First-principles data

| compound | space group | system | theory | net magnetic moment of the simulation cell (spin only) [Bohr magnetons] | maximum local spin moment [Bohr magnetons] |
|---|---|---|---|---|---|
| ordered Zr0.75Hf0.25O2 | Amm2 | neutral interstitial Li, 24-atom cell | PW91 | 0.961 | 0.122 |